Calculated properties

We ran transition-state theory on optB88-vdW//r2SCAN+rVV10 on the reaction MoCl5 → MoCl4* + Cl* at a full inhibitor layer of trimethoxy(propyl)silane (bound by Si(nPr)(OMe)3 + H* → SiC5H13O2* + CH4O; 2.5 per nm²) on amorphous HfO2 surface with an OH density of 6.7 nm⁻² (at a gas pressure of 10 Pa, in a 1.19 nm² simulation cell) (remark: not checked against measurements; from a constrained structure, not a true saddle; one patch of a glass that a learned potential made; with estimated vibrations) and found that its Arrhenius activation energy of the reaction from the adsorbed state (400 °C) is 1.68 eV, its log10 of the rate constant of the reaction from the adsorbed state in s⁻¹ (400 °C) is -1.8 and its log10 of the reaction probability per collision (400 °C) is -13.3.
We ran transition-state theory on r2SCAN+rVV10 on the reaction C2H2N3* + H2 → triazole + H* at a full inhibitor layer of 1,2,4-triazole (bound by triazole → C2H2N3* + ½ H2; 5.6 per nm²) on bare TiN(100) (1.78 nm² cell, gas at 10 Pa) (remark: this method missed its lab check on layers' densities and losses; a higher saddle may lie on the way; the top comes before the co-reactant splits) and found that its Arrhenius activation energy of the reaction from the adsorbed state (250 °C) is 1.16 eV, its log10 of the prefactor of the reaction from the adsorbed state in s⁻¹ (250 °C) is 11.3, its log10 of the rate constant of the reaction from the adsorbed state in s⁻¹ (250 °C) is 0.1, its log10 of the reverse rate constant in s⁻¹ (250 °C) is 10.7 and its log10 of the reaction probability per collision (250 °C) is -16.9.
We ran transition-state theory on HSE06-D3(BJ)//r2SCAN+rVV10 on the reaction O-H* + RuCpEt(CO)2 → O-RuEt(CO)2* + CpH (RuCpEt(CO)2 = dicarbonyl(cyclopentadienyl)(ethyl)ruthenium) at a full inhibitor layer of acetic acid (bound by AcOH + OH* → C2H3O2* + H2O; 3.4 per nm²), less one molecule per cell, on amorphous SiO2 surface with an OH density of 4.1 nm⁻² (at a gas pressure of 10 Pa, in a 1.45 nm² simulation cell) (remark: not checked against measurements; one patch of a glass that a learned potential made; the slab has a lower form; with estimated vibrations) and found that its Arrhenius activation energy of the reaction from the adsorbed state (250 °C) is 1.45 eV, its log10 of the rate constant of the reaction from the adsorbed state in s⁻¹ (250 °C) is -1.7, its log10 of the reverse rate constant in s⁻¹ (250 °C) is 7.1, its Arrhenius activation energy of desorption of the gaseous product (250 °C) is 0.85 eV, its log10 of the rate constant of desorption of the gaseous product in s⁻¹ (250 °C) is 8.4 and its log10 of the reaction probability per collision (250 °C) is -13.7.
When the reaction Hf(NMe2)4 → C8H23HfN4* + H* (by C-H scission; Hf(NMe2)4 = tetrakis(dimethylamido)hafnium) at a full inhibitor layer of tris(dimethylamino)(methyl)silane (bound by SiMe(NMe2)3 → SiC5H15N2* + C2H6N*; 1.3 per nm²), less one molecule per cell, on bare W(110) (1.48 nm² cell, gas at 10 Pa) is calculated with transition-state theory on rev-vdW-DF2//r2SCAN+rVV10 (remark: not checked against measurements; with estimated vibrations), the Arrhenius activation energy of the reaction from the adsorbed state (250 °C) is 0.34 eV, the log10 of the rate constant of the reaction from the adsorbed state in s⁻¹ (250 °C) is 9.9, the log10 of the reverse rate constant in s⁻¹ (250 °C) is 4.2 and the log10 of the reaction probability per collision (250 °C) is 0.0.